Calculated properties

Task: estimate the r2SCAN ΔSCF on r2SCAN+rVV10 geometries result for a Xe atom (bonded to 2 F) of intact adsorbed XeF2 on anatase TiO2(001) hydroxylated to 4.7 terminal OH groups/nm² (0.78 nm⁻² coverage) (remark: not checked against measurements; the real surface's full reconstruction is left out; at best metastable, as a reacted form is lower).
Answer: Xe 3d5/2 XPS shift due to initial-state effects, relative to Xe with 2 bonded F neighbors in XeF2 vapor 0.53 eV